Computed values

potassium cyanide (R3m), at 20 GPa; HSE06 hybrid DFT; effective mass of electrons 0.61 mₑ